compound & space group & system & theory & energy of formation [eV/atom] \\
\hline
orthorhombic Y-Co-Au compound Y₃Co₇Au₂ & Pmma & - & r2SCAN & -0.32 \\
triclinic F₇SbTe & P1 & - & r²SCAN+rVV10 & -2.36 \\
Pt2Sn & P4/mmm & - & r²SCAN+rVV10 & -0.24 \\
monoclinic Ta-Re-Co-Al compound Ta₂ReCoAl₂ & C2/m & - & r2SCAN & -0.35 \\
rhombohedral zinc tin telluride (Zn₂Sn₅Te₈) & R3̄m & - & r2SCAN & -0.28 \\
cubic neodymium copper antimonide (Nd₃Cu₃Sb₄) & I4̄3d & - & r2SCAN & -0.89 \\
rhombohedral yttrium scandium selenide (YSc₃Se₆) & R3 & - & r²SCAN+rVV10 & -1.98 \\
monoclinic ordered Hf₀.₅Zr₀.₅O₂ & P2/c & - & r2SCAN & -3.74 \\
tetragonal AsBaLaO₅Zr₂ & P4/nmm & - & r2SCAN & -3.19 \\
rhombohedral B₄BiIn₃O₁₂ & R3̄c & - & r2SCAN & -2.19 \\
monoclinic potassium tantalum tungsten oxide (KTaWO₆) & Cc & - & HSE06 & -2.47 \\
Ba3La13Bi12 & R3 & - & r²SCAN+rVV10 & -1.12 \\
tetragonal Al₆BeHgIr₇Rh & P4/nmm & - & r2SCAN & -0.83 \\
rhombohedral yttrium hafnium zirconium nitride (YHf₂ZrN₄) & R3̄m & - & PBEsol & -1.92 \\
orthorhombic potassium copper chloride (K₂CuCl₃) & Pnma & - & r²SCAN+rVV10 & -1.74 \\
tetragonal zinc gallium aluminum arsenide (ZnGa₈Al₃As₁₂) & P4̄2m & - & r2SCAN & -0.46 \\
tetragonal magnesium hafnium nitride (MgHfN₂) & I4₁/amd & - & HSE06 & -1.54 \\
tetragonal O₇Pb₂Si₂Zn & P4̄2₁m & - & r2SCAN & -2.25 \\
rhombohedral indium aluminum arsenide (In₆AlAs₇) & R3 & - & r²SCAN+rVV10 & -0.39 \\
AlTi6O3 & P63/mmc & - & PBEsol & -1.77 \\
triclinic nickel cobalt telluride (NiCo₄Te₄) & P1̄ & - & r2SCAN & 0.02 \\
monoclinic Ge₂Mn₃O₁₀ & C2/m & - & r2SCAN & -1.88 \\
Co4Sc3GaCr4O16 & P2 & - & r2SCAN & -2.42 \\
trigonal BiCu₃Li₄S₁₄Sb₆ & P3 & - & r2SCAN & -0.53 \\
tetragonal Se₃Si₅Zr₄ & P4mm & - & PBEsol & -0.98 \\
tetragonal magnesium zinc titanium sulfide (Mg₁₁Zn₄TiS₁₆) & I4/mmm & - & r2SCAN & -1.40 \\
rhombohedral AlLuS₂Te & R3̄m & - & HSE06+D3 & -1.47 \\
Zn16PbGe7Si8As32 & P-4 & no spin & r²SCANh & -0.26 \\
PbMo3S6 & P-6m2 & - & r²SCAN+rVV10 & -0.84 \\
monoclinic H₂MgO₄Sn & C2/m & - & r2SCAN & -1.86 \\
tetragonal zinc manganese aluminum oxide (ZnMn₃Al₈O₁₆) & P4̄m2 & - & r²SCAN+U & -3.01 \\
tetragonal sodium rhodium phosphide (NaRh₅P₃) & P4/nmm & - & r2SCAN & -0.80 \\